HfSSe [R3m], -2.4% uniaxial strain along [1-100] by r2SCAN → computed smallest direct gap 1.311 eV
Pt6CoNiSi8 [No. 8], +2% biaxial strain in the (001) plane by PBE → volume 14.9 Å³ per atom
Rb2Se3 [Cmc21] by PBEsol → computed smallest direct gap 0.876 eV
Hf4CP4 [No. 139], -1.2% biaxial strain in the (001) plane by PBEsol → computed band gap 0.00 eV